DFT results

According to SCAN+rVV10, RaAg2SnS4 (010) (I222) (d_slab = 7.2 Å) has an ionization energy of 6.08 eV.
According to hybrid DFT (HSE06), a (100) film of Tl2HSBr (about 12 Å thick (on the ordered crystal's own axes), with Cs for the outermost Tl) has an ionization energy of 4.59 eV.